First-principles data

diamond (C), Cl on a lattice site (Cl_C), charge -1, spin 1, about C2v symmetry, nucleus: C with 4 C at 1.53 to 1.59 Å, 3.7 Å from the atom with the most spin, mean of 2 alike by DD-PBE0 on HSE06 geometries => isotropic HFCC for ¹³C 15.8 MHz, b(¹³C) (where A∥ = a + 2b) 0.52 MHz, spin density integrated over the atom's Voronoi cell 0.013 electrons
4H-SiC (#186), In-for-Si substitution (In_Si), 4H polytype, charge 0, spin 1/2, on the hexagonal site of Si, about C1 symmetry, nucleus: C with 4 Si at 1.89 to 1.90 Å, 2.89 Å from the atom with the most spin by r2SCAN on HSE06 geometries (remark: in a test radical the isotropic part was over 25% off the all-electron value) => isotropic HFCC for ¹³C 16.9 MHz, b(¹³C) (where A∥ = a + 2b) 10.5 MHz
β-Ga2O3 (C2/m), interstitial C, charge +3, spin 1/2, about Cs symmetry, nucleus: C with 3 O at 1.35 to 1.37 Å, part of the defect and with the most spin by DD-PBE0 on HSE06 geometries (remark: this charge is never the stable one) => isotropic HFCC for ¹³C 337 MHz, b(¹³C) (where A∥ = a + 2b) 65.0 MHz, spin density integrated over the atom's Voronoi cell 0.582 electrons
beta-Si₃N₄ (#176), C-for-Si substitution paired with a C-for-N substitution (C_Si–C_N), charge 0, spin 1/2, on the N site with 3 Si at a mean 1.73 Å, about Cs symmetry, nucleus: C with 1 C at 1.55 Å and 2 Si at 1.86 Å, part of the defect and with the most spin by r2SCAN on HSE06 geometries (remark: in a test radical the isotropic part was over 25% off the all-electron value) => isotropic HFCC for ¹³C 140 MHz, b(¹³C) (where A∥ = a + 2b) 71.8 MHz
wurtzite AlN, N vacancy paired with a C-for-N substitution (V_N–C_N), charge +1, spin 1/2, about Cs symmetry, nucleus: C with 4 Al at 1.85 to 1.99 Å, part of the defect, 4.44 Å from the atom with the most spin by r2SCAN on HSE06 geometries (remark: in a test radical the isotropic part was over 25% off the all-electron value) => isotropic HFCC for ¹³C 26.5 MHz, b(¹³C) (where A∥ = a + 2b) 12.7 MHz
diamond cubic Si, C interstitial paired with C on a lattice site (Cᵢ–C_Si), charge -1, spin 1/2, about C2v symmetry, nucleus: C with 1 C at 1.44 Å and 2 Si at 1.85 Å, part of the defect, 1.44 Å from the atom with the most spin by PBEsol on HSE06 geometries => isotropic HFCC for ¹³C -12.8 MHz, b(¹³C) (where A∥ = a + 2b) 1.66 MHz, spin density integrated over the atom's Voronoi cell 0.029 electrons
alpha-Al₂O₃ (#167), H interstitial paired with a C-for-Al substitution (Hᵢ–C_Al), charge -1, spin 1/2, about C1 symmetry, nucleus: C with 1 H at 1.05 Å and 2 O at 1.40 to 1.42 Å, part of the defect and with the most spin by DD-PBE0 on HSE06 geometries (remark: this charge is never the stable one) => isotropic HFCC for ¹³C 456 MHz, b(¹³C) (where A∥ = a + 2b) 79.0 MHz, spin density integrated over the atom's Voronoi cell 0.712 electrons